Calculations on the (10-11) surface of Ti2Se3 [R-3c] (5.2 Å film) with DFT (LDA) yield an electron affinity χ of 4.88 eV.

Calculations on a 2D sheet of monoclinic S7SeSn3Zr [Pm] (1L nanosheet) with r2SCAN+D3(BJ) yield an electron affinity χ of 5.79 eV.

Calculations on an orthorhombic Pb5Se2Te3(1 0 0) slab [Immm] (film 4.4 angstroms in thickness) with DFT (r2SCAN) (remark: doubtful: the cells may differ in a second way, such as a distortion that only some of them made, so their differences needn't come from the stated change) yield an electron affinity χ of 3.40 eV.

With HISS, we obtain for the (100) surface of K2LiScCl6 [I4/m] (10.3 Å film) an electron affinity χ of 2.75 eV.

Calculations on a tetragonal Al2CO(1 1 0) slab [I-42d] (film 9.4 angstroms in thickness) with HSEsol yield an electron affinity χ of 3.44 eV.

With DFT (r2SCAN), we obtain for the (100) surface of LiMgBN2 [I-4m2] (7.6 Å film) an electron affinity χ of 2.04 eV.

With DFT (LDA), we obtain for a 2D sheet of Br2NbO an electron affinity χ of 4.76 eV.

With hybrid DFT (HSE06), we obtain for a monoclinic BaCF(0 1 0) slab [C2/m] (film 6.5 angstroms in thickness) an electron affinity χ of 0.77 eV.

Calculations on a tetragonal HgMgTe2(1 1 0) slab [I-42d] (film 6.8 angstroms in thickness) with HISS yield an electron affinity χ of 3.48 eV.

With DFT (LDA), we obtain for the (010) surface of BaCa3Ge2 [Pmc21] (9.0 Å film) an electron affinity χ of 1.86 eV.

Calculations on a thin film exposing the (001) face of CaSn2Te3 (slab thickness ca. 13 Å, Miller indices {110} in the underlying cubic lattice, Se substitution at the outermost Te positions) with hybrid DFT (HSE06) yield an electron affinity χ of 4.27 eV.

With HSE12, we obtain for the (010) surface of CsRbPdSe2 [Imm2] (11.4 Å film) an electron affinity χ of 3.24 eV.

Calculations on the (10-10) surface of MgZn2O3 [P-3m1] (7.8 Å film) with DFT (LDA) yield an electron affinity χ of 5.02 eV.

With DFT (LDA), we obtain for a 2D sheet of monoclinic F8Ge2Sn [C2/m] (number of layers: 2) an electron affinity χ of 4.02 eV.

With r2SCAN+rVV10, we obtain for a tetragonal AuBr6Cs2Cu(1 0 0) slab [I4/mmm] (film 15.1 angstroms in thickness) an electron affinity χ of 5.04 eV.

Calculations on a neutral Ga vacancy defect (VGa) (site 5 of 8) in a sheet of Ga4SSeTe2 (periodic cell with 32 atoms) with HSEsol (remark: doubtful) yield an electron affinity χ of 5.54 eV.